| Crystal | Space group | System | Theory | Remark | Result | measured |
|---|---|---|---|---|---|---|
| Mn2(PO4)3 | R-3 | - | r2SCAN+U | - | bulk modulus B<sub>0</sub> 73 GPa | - |
| Li<sub>2</sub>TiTeO<sub>6</sub>(102) | Pnn2 | - | r2SCAN | may be polar | surface energy 1.2 J/m2 | - |
| BaSrInSbO<sub>6</sub> | F-43m | - | r2SCAN | - | V/N 14 Å^3/atom | - |
| K<sub>2</sub>GeSe<sub>3</sub> | P-1 | - | r2SCAN | - | V/N 32 Å^3/atom | - |
| Tutton salt Rb<sub>2</sub>Cu(SO<sub>4</sub>)<sub>2</sub>·6H<sub>2</sub>O | - | - | r2SCAN+U+rVV10 | - | bulk modulus B<sub>0</sub> 30 GPa | - |
| filled skutterudite LaFe<sub>4</sub>Sb<sub>12</sub> | - | - | r2SCAN | - | largest site-resolved magnetic moment 1.13 Bohr magnetons; net magnetization 0.00 T; magnitude of the spin polarisation P at the Fermi energy 0.00 %; ferromagnetic stabilization energy relative to the lowest competing magnetic order -16 meV per magnetic atom | - |
| Mn<sub>6</sub>Co<sub>5</sub>Ga | Pmmm | - | r2SCAN | - | mass density 8.05 g/cm^3; energy relative to competing phases 44 meV atom⁻¹; atomization energy per atom 4.00 eV/atom; DOS at the Fermi level 0.37 per eV per atom | - |
| Mo<sub>2</sub>Ni<sub>3</sub>Ge | P6<sub>3</sub>/mmc | - | r2SCAN | - | shear modulus 126 GPa; elastic modulus 323 GPa | - |
| BaMg<sub>2</sub>S<sub>3</sub> | Cmcm | - | r2SCAN | - | calculated E<sub>g</sub> (direct) 3.43 eV | - |
| Ag<sub>5</sub>Te<sub>4</sub> | I4/m | - | the RPA on the volume (on r2SCAN's orbitals) | - | RPA equilibrium volume 23.54 Å^3/atom | - |
| Sr<sub>6</sub>Y<sub>2</sub>Al<sub>4</sub>O<sub>15</sub> | P2/c | - | DD-r2SCANH with spin-orbit coupling | - | calculated band gap 7.4 eV | - |
| Lu<sub>2</sub>FeAl<sub>3</sub>(20-25) | R-3m | - | r2SCAN | - | work function 3.5 eV | - |
| Mn2ZnGa | I4/mmm | - | r2SCAN+DMFT at 600 K with a fixed double counting, paramagnetic | - | DMFT spectral gap in the paramagnetic state 0.0 eV; largest DMFT instantaneous on-site magnetic moment (z component) 3.23 Bohr magnetons; maximum persistent local moment μ<sub>loc</sub> (one Cartesian component, paramagnetic DMFT) 2.94 Bohr magnetons | - |
| AgPS<sub>3</sub> | C2/m | - | HSE06 | - | calculated E<sub>g</sub> (direct) 2.63 eV; calculated E<sub>g</sub> (with SOC) 2.34 eV | - |
| Ba<sub>4</sub>Si<sub>3</sub>Br<sub>2</sub> | P2<sub>1</sub>/c | - | diffusion Monte Carlo on cohesion (with LDA's fixed nodes) | - | atomisation energy per atom calculated with diffusion QMC 3.907 eV/atom | - |
| C15 ZrMo2 | Fd-3m | - | r2SCAN | - | shear modulus 61 GPa; elastic modulus 166 GPa | shear modulus = 66.1 GPa (C15 Laves, polycrystal, sample with 5% Mo, corrected for porosity, ultrasonic pulse-echo) |
| CrF<sub>4</sub> | C2/c | - | r2SCAN+U | - | E<sub>f</sub> -2.6 eV/atom | CrF4 (phase not stated): formation enthalpy = -1247 kJ/mol (298 K) |
| Y<sub>12</sub>Ni<sub>6</sub>Pb(111) | Im-3 | - | r2SCAN | - | surface energy 1.1 J/m2 | - |
| AgCu<sub>2</sub>F<sub>6</sub> | C2/m | - | r2SCAN+U | - | shear modulus 23 GPa; elastic modulus 61 GPa | - |
| CuNbTe<sub>2</sub> | P2<sub>1</sub>/m | j: 0.24, double counting: fixed, bands: pbesol, kelvin: 600 | PBEsol+DMFT at 600 K with J = 0.24 eV and a fixed double counting | - | DMFT magnetic-ion character of the band-edge states (lesser of the two edge values, 0 if there is no gap or a broad band defines it) 0.00 % | - |
| LuMn<sub>5</sub>Al<sub>7</sub> | Imm2 | - | r2SCAN | - | largest site-resolved magnetic moment 3.40 Bohr magnetons; net magnetization 0.00 T; magnitude of the spin polarisation P at the Fermi energy 0.00 %; ferromagnetic stabilization energy relative to the lowest competing magnetic order -81 meV per magnetic atom | - |
| GeSb<sub>3</sub>Se<sub>6</sub> | R3 | - | optB86b-vdW | - | total magnetic moment per atom 0.0 μ_B/atom | - |
| Ti<sub>6</sub>Pd<sub>7</sub>Al<sub>16</sub> | Fm-3m | - | PBEsol+DMFT at 600 K with a fixed double counting | - | DMFT magnetic-ion character of the band-edge states (lesser of the two edge values, 0 if there is no gap or a broad band defines it) 0.00 % | - |
| Sr6N3HBr2 | P-3m1 | - | HSE06 | - | calculated band gap 2.9 eV | - |
| karrooite (MgTi<sub>2</sub>O<sub>5</sub>) | Cmcm | - | r2SCAN | - | calculated band gap 3.3 eV | band gap = 3.6 eV (298 K) |
| ZrAuIn | F-43m | - | the RPA on a second structure type (on r2SCAN's orbitals) | - | RPA relative energy of the ZrBeSi-type structure 37 meV atom⁻¹ | - |
| MoNiP8 | P-31c | - | r2SCAN | - | average voltage vs. Li down to 0.05 V 0.93 V; specific capacity Q for Li at potentials ≥ 0.05 V 1598 mAh/g; volume expansion on discharge to 0.05 V vs. Li metal 235 % | - |
| NiWO4 | P2/c | (110) surface | r2SCAN+U | - | surface energy 1.0 J/m2 | - |
| ZnAlPS | R3m | - | r2SCAN | - | E<sub>f</sub> -0.9 eV/atom | - |
| HfVI<sub>6</sub> | R3 | double counting: following, bands: pbesol, kelvin: 600 | PBEsol+DMFT at 600 K, paramagnetic | - | E<sub>g</sub> (DMFT, paramagnetic) 1.8 eV; maximum persistent local moment μ<sub>loc</sub> (one Cartesian component, paramagnetic DMFT) 3.05 Bohr magnetons; largest DMFT instantaneous on-site magnetic moment (z component) 3.16 Bohr magnetons | - |
| LaBi | Fm-3m | - | r2SCAN | - | V/N 37 Å^3/atom | - |
| Ba<sub>2</sub>Sc<sub>2</sub>O<sub>5</sub> | Ima2 | - | r2SCANh | - | calculated E<sub>g</sub> (direct) 3.99 eV; mass density 5.05 g/cm^3; energy relative to competing phases 34 meV atom⁻¹ | - |